[HSE06] Ti5AlSn2 (space group I4/mcm), (100) facet, slab thickness = 10.5 Å: density of electronic states g(E) within roughly 0.2 eV on either side of the Fermi level = 0.910 states/eV per atom
[HSE06] LiSrP (space group P-6m2), (11-20) facet, slab thickness = 6.4 Å: ionization potential = 3.44 eV
[HSE06] YCuPbS3 (space group Pnma), Sn atom occupying a Pb lattice site, 1 of 8 replaced: unit-cell parameter a = 10.27 Å, b = 3.929 Å, unit cell dimension c = 12.96 Å, ⟨d⟩ from the doped site to its 7 NNs = 3.059 Å, ΔV/V (per-atom volumes) = -0.097 %
[OFR2] SnGe2C3Si2 (space group P1) (remark: doubtful: the gap is so narrow that the bands may be crossed or inverted): computed bandgap energy = 0.08 eV
[r2SCAN] Y3NiAl3 (space group P-1), Co atom occupying a Ni lattice site, 1 of 4 replaced: density of electronic states g(E) within roughly 0.4 eV on either side of the Fermi level = 0.774 states/eV per atom
[PBEsol] L12 Pt3Ag (space group Pm-3m), (311) facet, slab thickness = 5.9 Å: surface energy per unit area = 2.00 J m⁻²
[GW (G₀W₀@r²SCAN)] Ba4SiGe (space group R-3m): computed bandgap energy = 0.26 eV
[OFR2] TaNi5 (space group C2/m), (100) facet, slab thickness = 15.2 Å: density of electronic states g(E) within roughly 0.2 eV on either side of the Fermi level = 0.929 states/eV per atom
[rev-vdW-DF2] ZrS2 (space group Fd-3m): computed smallest direct gap = 0.464 eV
[r2SCAN] Mg2ZnO3 (space group P-3m1), neutral vacant Zn site, 24-site supercell, all Δμ = 0 relative to the elemental phases: formation energy = 5.98 eV
[r²SCAN+D3(BJ)-ATM] Nb2O3 (space group C2/c), (100) facet, slab thickness = 8.2 Å: density of electronic states g(E) within roughly 0.2 eV on either side of the Fermi level = 0.247 states/eV per atom
[r2SCAN] SnC (space group R-3m), (11-20) facet, slab thickness = 5.3 Å: density of electronic states g(E) within roughly 0.2 eV on either side of the Fermi level = 0.336 states/eV per atom
[MS0] TaRhAl2 (space group P4/mmm), Ti atom occupying a Ta lattice site, 1 of 8 replaced (remark: doubtful: it includes the strain energy of another functional's geometry): substitution energy E_sub = -0.52 eV
[r2SCAN] Hg2Zn4S3Se3 (space group P1), Cl atom occupying a S lattice site (site 2 of 3), 1 of 6 replaced: substitution energy E_sub = 0.55 eV
[LDA] TiNbCo6 (space group Fm-3m), Hf substituting for Ti, 1 in 4: density of electronic states g(E) within roughly 0.4 eV on either side of the Fermi level = 1.300 states/eV per atom
[r²SCAN+SOC] CaAuAl (space group P4/nmm), Sn atom occupying an Al lattice site, 1 of 8 replaced: density of electronic states g(E) within roughly 0.4 eV on either side of the Fermi level = 0.415 states/eV per atom